DFT results

1. zinc-blende indium phosphide, pair made of In-site Si and In-site Be (Si_In–Be_In), charge 0, Cs symmetry, local vibrational mode: the 2nd highest of 12 found about its light atoms: RPBE at r²SCAN's lattice (remark: further local modes may be missing; the cell may be too small) harmonic wavenumber (64-site cell, one k-point) 461 cm-1
2. bare monoclinic HfO2(-111), gain peak (mostly the rock of CH3 bonded to N; the lower in wavenumber of 2 such) in the infrared difference spectrum (after less before, reacting groups only, field normal to the surface, 20 cm-1 line width) of the step SiMe3(NMe2) → SiMe3* + NMe2*, 1.3 nm² cell: r²SCAN+rVV10 (remark: such values missed their lab check in r2SCAN+rVV10; the product may have lower forms) harmonic wavenumber 1120 cm-1
3. 4H-SiC [P63mc], B on C's site next to Cl on C's site, 4H polytype, charge -1, C1 symmetry, local vibrational mode: the only one, mainly a stretch of Si-B: PBEsol at r²SCAN's lattice (remark: may lie within the host's longitudinal optical band) harmonic wavenumber 961 cm-1
4. bixbyite indium oxide, pair made of a native O interstitial and In-site W (O_i–W_In), charge +1, C1 symmetry, local vibrational mode: the 3rd highest of 5, mostly of atoms other than the defect's O: PBEsol at r²SCAN's lattice (remark: its lab check passed, but had no case like this) harmonic wavenumber 666 cm-1
5. ordered Hf0.5Zr0.5O2 [Pc], pair made of Hf-site Si and Hf-site Ga (Si_Hf–Ga_Hf), polar orthorhombic phase, Hf and Zr in alternate (001) planes, charge -1, C1 symmetry, local vibrational mode: the 2nd highest of 3, mainly a stretch of O-Si: r2SCAN (remark: its lab check passed, but had no case like this) harmonic wavenumber 881 cm-1, harmonic wavenumber (³⁰Si in place of ²⁸Si at the defect's Si) 876 cm-1, harmonic wavenumber (¹⁸O in place of ¹⁶O at an O 1.66 Å from the defect's Si) 854 cm-1
6. α-cristobalite SiO2(101) with a single-silanol density of 4.9 nm⁻², loss peak (mostly the bend of OH bonded to Hf and Si) in the infrared difference spectrum (after less before, reacting groups only, field normal to the surface, 20 cm-1 line width) of the step O-HfCl3* + H2 → O-HfHCl2* + HCl (earlier: HfCl4 binds at O-H and loses Cl as HCl), lateral cell size 1.6 nm²: r²SCAN+rVV10 (remark: such values missed their lab check in r2SCAN+rVV10; the product may have lower forms) harmonic wavenumber 1136 cm-1
7. amorphous InGaZnO4 slab bearing 6.9 OH per square nanometer of surface, band of the antisymmetric deformation of SiH3 bonded to O (mixed with the bend of OH bonded to Ga and In; the higher in wavenumber of 2 such; one mode per cell) at the reacting site after the step O-H* + SiH3(NiPr2) → O-SiH3* + HNiPr2, lateral cell size 1.2 nm²: PBEsol (remark: such values missed their lab check in r2SCAN+rVV10; one small patch, and a learned potential made the glass; the product may have lower forms) harmonic wavenumber 932 cm-1
8. wurtzite aluminum nitride [P6_3mc], pair made of Al-site Sc and Al-site B (Sc_Al–B_Al), charge 0, C1 symmetry, local vibrational mode: the highest of 2, mainly a stretch of N-B, in a phonon gap: HSE06 at r²SCAN's lattice (remark: its lab check passed, but had no case like this) harmonic wavenumber 619 cm-1
9. monoclinic zirconia [P2_1/c], pair made of Zr-site Si and O-site Cl (Si_Zr–Cl_O), charge -1, at a 3-fold site of O, C1 symmetry, local vibrational mode: the only one, mainly a stretch of O-Si: PBEsol at r²SCAN's lattice (remark: its lab check passed, but had no case like this; may lie within the host's longitudinal optical band) harmonic wavenumber 791 cm-1
10. otherwise hydrogen-saturated 2×1 silicon (001) surface, band of the symmetric Ge-H stretch of GeH3 bonded to Sn (one mode per cell) at the reacting site after the step Ge2H6(g) → GeH3* + GeH3* (at the two atoms of one dimer (bare Si and bare Sn)), lateral cell size 2.4 nm²: rev-vdW-DF2 (remark: the product may have lower forms) harmonic wavenumber 2041 cm-1
11. bare Ru(0001), gain peak (mostly the symmetric C-H stretch of CH3 bonded to C) in the infrared difference spectrum (after less before, reacting groups only, field normal to the surface, 20 cm-1 line width) of the step AlMe2(OiPr) → AlMe(OiPr)* + Me*, 1.0 nm² cell: r²SCAN+rVV10 (remark: such values missed their lab check in r2SCAN+rVV10; the product may have lower forms) harmonic wavenumber 3020 cm-1
12. NH2/NH-terminated β-Si3N4(0001) (6.0 NH2 nm⁻², 6.0 NH nm⁻²), loss peak (mostly the N-H stretch of hydrogen-bonded NH bonded to two Si; the higher in wavenumber of 2 such) in the infrared difference spectrum (after less before, reacting groups only, field normal to the surface, 20 cm-1 line width) of the step N-H* + N-Hf(NH2)3* → (N)2Hf(NH2)2* + NH3 (earlier: HfCl4 binds at N-H and loses Cl as HCl, then NH3 replaces the grafted group's Cl with NH2, releasing HCl (three times)), lateral cell size 1.5 nm²: r²SCAN+rVV10 (remark: such values missed their lab check in r2SCAN+rVV10; the product may have lower forms) harmonic wavenumber 3401 cm-1
13. zinc-blende AlAs [F-43m], Be on Al's site next to a vacancy of As, charge -1, Cs symmetry, local vibrational mode: the 3rd highest of 3, in a phonon gap: RPBE at r²SCAN's lattice (remark: its lab check passed, but had no case like this) harmonic wavenumber (64-site cell, one k-point) 285 cm-1
14. zinc-blende cadmium telluride, pair made of H in an interstitial position and Cd-site Ag (H_i–Ag_Cd), charge 0, C3v symmetry, local vibrational mode: the 2nd highest of 2, a bend or wag of H across its bonds to Te and Ag, 2-fold degenerate: PBEsol at r²SCAN's lattice harmonic wavenumber (64-site cell, one k-point) 401 cm-1
15. zinc-blende ZnS(110), with one H2S for each top Zn, a third of them split into SH and H, band of the less bonded S-H stretch of hydrogen-bonded SH2 bonded to Zn (one mode per cell), 1.2 nm² cell: rev-vdW-DF2 harmonic wavenumber 2334 cm-1
16. alpha-tin monoxide [P4/nmm], H in an interstitial position (H_i), charge +1, C1 but nearly Cs symmetry, local vibrational mode: the highest of 3, mainly a stretch of O-H: PBEsol at r²SCAN's lattice (remark: the structure may be metastable in r2SCAN) harmonic wavenumber 3135 cm-1
17. 2H-tungsten diselenide, pair made of Se-site P and Se-site O (P_Se–O_Se), 2H polytype, at the measured lattice, charge -1, C3v symmetry, local vibrational mode: the highest of 5: RPBE harmonic wavenumber 528 cm-1
18. fluorinated rutile TiO2(110), with 5.2 terminal F and 5.2 bridging F per nm², band of the symmetric Ti-F stretch of F bonded to two Ti (mixed with the motion of the slab's own bonds; 6 modes per cell), lateral cell size 1.1 nm²: r²SCAN+rVV10 (remark: such values missed their lab check in r2SCAN+rVV10; one of several forms of this termination; less sure, as it couples to atoms that were held) harmonic wavenumber (intensity-weighted mean) 546 cm-1
19. wurtzite GaN [P63mc], B on Ga's site next to a vacancy of Ga, charge 0, C1 symmetry, local vibrational mode: the 6th highest of 6, mostly of atoms other than the defect's B, in a phonon gap: r2SCAN (remark: its lab check passed, but had no case like this; the ground state's spin is unsure) harmonic wavenumber 361 cm-1, harmonic wavenumber (¹⁰B in place of ¹¹B at the defect's B) 362 cm-1, harmonic wavenumber (¹⁵N in place of ¹⁴N at an N 1.59 Å from the defect's B) 355 cm-1
20. pristine Mo(110) slab, band of the C-H stretch of CH3 bonded to C (the higher in wavenumber of 2 such; one mode per cell) at the reacting site before the step Et* + H* → C2H6 (earlier: C2H6 dissociates at a bond to H), lateral cell size 1.1 nm²: PBEsol (remark: such values missed their lab check in r2SCAN+rVV10) harmonic wavenumber 2979 cm-1
21. θ-alumina, pair made of Al-site Si and Al-site Si (Si_Al–Si_Al), charge -2, Cs symmetry, local vibrational mode: the only one, mainly a stretch of O-Si: RPBE at r²SCAN's lattice (remark: its lab check passed, but had no case like this; may lie within the host's longitudinal optical band) harmonic wavenumber 983 cm-1
22. Si0.5Ge0.5(100), with OH on each dimer's Si and H on its Ge, on alternate sides of the row, band of the bend of OH bonded to Si (mixed with the Si-O stretch of OH bonded to Si; 2 modes per cell) at the reacting site after the step O-H* + HfCl4 → O-HfCl3* + HCl, 1.2 nm² cell: PBEsol (remark: one random arrangement of the alloy; the product may have lower forms) harmonic wavenumber (intensity-weighted mean) 770 cm-1
23. diamond (carbon), pair made of a native C interstitial and a substitutional As impurity (C_i–As_C), charge -1, Cs symmetry, local vibrational mode: the 2nd highest of 5 found about its light atoms: HSE06 at r²SCAN's lattice (remark: the defect has a further local mode, which wasn't calculated) harmonic wavenumber 1679 cm-1
24. otherwise chlorine-saturated 2×1 germanium (001) surface, band of the symmetric Si-H stretch of SiH3 bonded to Ge (one mode per cell) at the reacting site after the step SiH4(g) → SiH3* + H* (at the two atoms of one dimer (bare Ge and bare Ge)), lateral cell size 2.6 nm²: PBEsol (remark: the product may have lower forms) harmonic wavenumber 2154 cm-1
25. tungstenite (tungsten disulfide) [P6_3/mmc], pair made of W-site Ta and S-site N (Ta_W–N_S), 2H polytype, at the measured lattice, charge -1, Cs symmetry, local vibrational mode: the 3rd highest of 4: RPBE harmonic wavenumber 558 cm-1
26. zinc-blende ZnSe [F-43m], H in an interstitial position (H_i), charge -1, C2v symmetry, local vibrational mode: the 3rd highest of 3, a bend or wag of H across its bonds to Zn and Zn: HSE06 at r²SCAN's lattice (remark: the structure may be metastable in r2SCAN) harmonic wavenumber (64-site cell, one k-point) 750 cm-1
27. cubic gallium arsenide, pair made of As-site Se and Ga-site Be (Se_As–Be_Ga), charge 0, C3v symmetry, local vibrational mode: the highest of 2, 2-fold degenerate: r2SCAN harmonic wavenumber 487 cm-1, harmonic wavenumber (64-site cell, one k-point) 487 cm-1
28. pristine Rh(111) slab, band of the in-plane vibration of H bonded to three Rh (the lower in wavenumber of 2 such; one mode per cell) at the reacting site before the step F* + H* → HF (earlier: HF dissociates at a bond to H), lateral cell size 1.0 nm²: rev-vdW-DF2 (remark: such values missed their lab check in r2SCAN+rVV10) harmonic wavenumber 719 cm-1
29. bare Ir(111), gain peak (mostly the antisymmetric N-C stretch of CH3 bonded to N) in the infrared difference spectrum (after less before, reacting groups only, field normal to the surface, 20 cm-1 line width) of the step Hf(NMe2)4 → Hf(NMe2)3* + NMe2*, 1.0 nm² cell: r²SCAN+rVV10 (remark: such values missed their lab check in r2SCAN+rVV10; the product may have lower forms) harmonic wavenumber 1168 cm-1
30. cubic Sc2O3 [Ia-3], vacancy of O next to interstitial H, charge +1, C1 symmetry, local vibrational mode: the highest of 3: RPBE at r²SCAN's lattice (remark: the H fills the vacancy) harmonic wavenumber 1147 cm-1